DFT-PBEsol gives a neutral Pt antisite on the Pd site (site 1 of 3) in rhombohedral Pt3Pd5 (#166) (32-atom cell) a density of states within about 0.4 eV of the Fermi level of 1.619 states/eV per atom.

DFT (r2SCAN) gives tetragonal Sr2Zn3InGe4 (#115) a density of states within about 0.4 eV of the Fermi level of 0.208 states/eV per atom.

DFT (r2SCAN) gives an In-for-W substitution (site 2 of 2) in hexagonal WN (tungsten mononitride) (#186) (1 in 16) a density of states within about 0.4 eV of the Fermi level of 0.379 states/eV per atom.

DFT-PBEsol predicts that a neutral Ge antisite on the Si site (site 1 of 5) in tetragonal ordered RuGe0.125Si0.875 (#123) (32-atom cell) has a density of states within about 0.4 eV of the Fermi level of 0.172 states/eV per atom.